Calculated properties

rev-vdW-DF2 gives AlH2(acac) adsorbed on Al-terminated θ-CuAl2(001) (acac: acetylacetonate) (remark: the surface itself rearranges) a zero-point energy change on adsorption (ΔZPE) of 0 eV, a Bader charge on the adsorbate (net) of -1.82 e, a change in work function due to adsorption of one adsorbate per 1.46 nm² of -0.40 eV and a highest unscaled harmonic adsorbate frequency ω_max of 3068 cm-1.
rev-vdW-DF2 predicts that SiHCl3 on the Co/Si-terminated (110) surface of CoSi2 (remark: some starts fell apart, so it may be short-lived) has a zero-point energy change on adsorption (ΔZPE) of 0.01 eV, a Bader charge on the adsorbate (net) of -0.02 e, a change in work function due to adsorption of one adsorbate per 1.21 nm² of -0.21 eV and a highest unscaled harmonic adsorbate frequency ω_max of 2219 cm-1.
rev-vdW-DF2 gives the RuO2 adsorbate on Ru(0001) a zero-point energy change on adsorption (ΔZPE) of 0.04 eV, a Bader charge on the adsorbate (net) of -1.21 e, a change in work function due to adsorption of one adsorbate per 1.02 nm² of -0.19 eV and a highest unscaled harmonic adsorbate frequency ω_max of 498 cm-1.
rev-vdW-DF2 predicts that the CH3NC(CH3)NCH2 adsorbate on Co(0001) has a zero-point energy change on adsorption (ΔZPE) of 0.03 eV, a Bader charge on the adsorbate (net) of -0.64 e, a change in work function due to adsorption of one adsorbate per 0.85 nm² of -1.42 eV and a highest unscaled harmonic adsorbate frequency ω_max of 3057 cm-1.
rev-vdW-DF2 predicts that the AlHCl2 adsorbate on Mo(110) (remark: some starts fell apart, so it may be short-lived) has a zero-point energy change on adsorption (ΔZPE) of 0.01 eV, a Bader charge on the adsorbate (net) of -0.38 e, a change in work function due to adsorption of one adsorbate per 1.12 nm² of -0.13 eV and a highest unscaled harmonic adsorbate frequency ω_max of 1320 cm-1.
rev-vdW-DF2 predicts that SiCl3CH3 adsorbed on Ni-terminated δ-Ni2Si(100) (axes b < a < c) has a zero-point energy change on adsorption (ΔZPE) of 0.01 eV, a Bader charge on the adsorbate (net) of 0.01 e, a change in work function due to adsorption of one adsorbate per 1.05 nm² of -0.69 eV and a highest unscaled harmonic adsorbate frequency ω_max of 3031 cm-1.
rev-vdW-DF2 gives the Mo2N(001) slab (β phase, Mo/N termination) with C2H6 adsorbed a zero-point energy change on adsorption (ΔZPE) of 0 eV, a Bader charge on the adsorbate (net) of -0.04 e, a change in work function due to adsorption of one adsorbate per 1.08 nm² of -0.40 eV and a highest unscaled harmonic adsorbate frequency ω_max of 3021 cm-1.
rev-vdW-DF2 predicts that surface-bound SiCl2F2 on PtSi (011) in the b < a < c axis setting, Si-terminated has a zero-point energy change on adsorption (ΔZPE) of 0.02 eV, a Bader charge on the adsorbate (net) of -0.05 e, a change in work function due to adsorption of one adsorbate per 1.58 nm² of 0.04 eV and a highest unscaled harmonic adsorbate frequency ω_max of 941 cm-1.
rev-vdW-DF2 gives TiCl4 on the N/Ti-terminated (100) surface of TiN a zero-point energy change on adsorption (ΔZPE) of 0.03 eV, a Bader charge on the adsorbate (net) of -0.90 e, a change in work function due to adsorption of one adsorbate per 1.07 nm² of 1.20 eV and a highest unscaled harmonic adsorbate frequency ω_max of 354 cm-1.
rev-vdW-DF2 gives Al(N(CH3)2)2(CH3) adsorbed on Al-terminated Al3Ti(110) a zero-point energy change on adsorption (ΔZPE) of 0.06 eV, a Bader charge on the adsorbate (net) of -0.88 e, a change in work function due to adsorption of one adsorbate per 1.4 nm² of -0.60 eV and a highest unscaled harmonic adsorbate frequency ω_max of 3011 cm-1.
rev-vdW-DF2 gives the N2 adsorbate on Pt(111) a zero-point energy change on adsorption (ΔZPE) of 0.05 eV, a Bader charge on the adsorbate (net) of -0.08 e, a change in work function due to adsorption of one adsorbate per 1.29 nm² of -0.16 eV and a highest unscaled harmonic adsorbate frequency ω_max of 2205 cm-1.
rev-vdW-DF2 predicts that the O3 adsorbate on Ni(111) (remark: a stray imaginary mode, so a lower structure may lie near; some starts fell apart, so it may be short-lived) has a zero-point energy change on adsorption (ΔZPE) of -0.01 eV, a Bader charge on the adsorbate (net) of -1.07 e, a change in work function due to adsorption of one adsorbate per 0.85 nm² of 0.39 eV and a highest unscaled harmonic adsorbate frequency ω_max of 666 cm-1.
rev-vdW-DF2 predicts that the ZnF2 adsorbate on Rh(111) (remark: some starts fell apart, so it may be short-lived) has a zero-point energy change on adsorption (ΔZPE) of 0 eV, a Bader charge on the adsorbate (net) of -0.34 e, a change in work function due to adsorption of one adsorbate per 1.01 nm² of 1.20 eV and a highest unscaled harmonic adsorbate frequency ω_max of 605 cm-1.
rev-vdW-DF2 gives SiI2 adsorbed on Si/Ti-terminated Ti5Si3(0001) (remark: the program warned about an electronic state; some starts fell apart, so it may be short-lived) a zero-point energy change on adsorption (ΔZPE) of 0.03 eV, a Bader charge on the adsorbate (net) of -0.93 e, a change in work function due to adsorption of one adsorbate per 1.44 nm² of 0.15 eV and a highest unscaled harmonic adsorbate frequency ω_max of 330 cm-1.
rev-vdW-DF2 predicts that surface-bound MoO2Cl on silicon-terminated tetragonal MoSi2(112) (remark: the surface itself rearranges) has a zero-point energy change on adsorption (ΔZPE) of 0.04 eV, a Bader charge on the adsorbate (net) of -1.77 e, a change in work function due to adsorption of one adsorbate per 1.24 nm² of 0.69 eV and a highest unscaled harmonic adsorbate frequency ω_max of 613 cm-1.
rev-vdW-DF2 gives CHCOH adsorbed on Ir(211) a zero-point energy change on adsorption (ΔZPE) of 0.1 eV, a Bader charge on the adsorbate (net) of -0.26 e, a change in work function due to adsorption of one adsorbate per 1.09 nm² of -0.16 eV and a highest unscaled harmonic adsorbate frequency ω_max of 3549 cm-1.